{"formula": "As2Se3", "sg": "C2/m, no. 12", "case": "Zr_{As}, Wyckoff position 4i, 6-fold coordinated by Se, average bond length 2.68 Å", "xc": "DFT-HSE06", "distance from the Zr atom to its nearest neighbour, Se (charge +1) [Å]": 2.61, "displacement of the Zr atom from the lattice site (charge +1) [Å]": 0.11, "distance from the Zr atom to its nearest neighbour, Se (charge -1) [Å]": 2.57, "displacement of the Zr atom from the lattice site (charge -1) [Å]": 0.15}